crystal & space group & case & theory & remark & result \\
\hline
SnCdSe2 & - & sheet, +0.75% uniaxial strain along a shortest lattice vector & MACE-MPA-0+D3(BJ) (machine-learned potential) & - & strain energy 0.212 meV atom⁻¹; 2D uniaxial stress σ (positive in tension) 0.159 N/m \\
tungsten trioxide & Pm-3m & under biaxial strain of +0.8% in the (111) plane & PET-OMAD-S (machine-learned potential) & - & strain energy 1.565 meV atom⁻¹; direction-averaged in-plane stress σip (positive for tension) 2.281 GPa \\
CrCo2CuO4 & C2/m & under biaxial strain of +1% in the (001) plane, other dimensions fixed & PET-OMat-S (machine-learned potential) & - & strain energy 2.712 meV atom⁻¹; direction-averaged in-plane stress σip (positive for tension) 4.132 GPa \\
Ni2CoRuGe4 & Pm & under biaxial strain of +3% in the (001) plane & MACE-MPA-0 (machine-learned potential) & - & strain energy 17.25 meV atom⁻¹; direction-averaged in-plane stress σip (positive for tension) 6.168 GPa \\
PtSnSe4 & - & atomically thin sheet, in-plane εxx = εyy = -3% & PET-MAD-S 1.6 (machine-learned potential) & - & strain energy 20.99 meV atom⁻¹; average in-plane stress (tensile positive) -2.811 N/m \\
Co3Rh & Pmm2 & +3% axial strain along [001] at fixed cross-section & GGA-PBE & doubtful & strain energy 10.64 meV atom⁻¹ \\
Ge9Si & R3m & +1.5% shear deformation between [1-100] and [0001] & Tersoff (force field) & - & strain energy 0.789 meV atom⁻¹; tangential stress 0.773 GPa \\
In2AlAsSb2 & P3m1 & +1.6% biaxial strain in the (0001) plane, other dimensions held & GGA-PBEsol & - & strain energy 5.356 meV atom⁻¹; direction-averaged in-plane stress σip (positive for tension) 1.706 GPa \\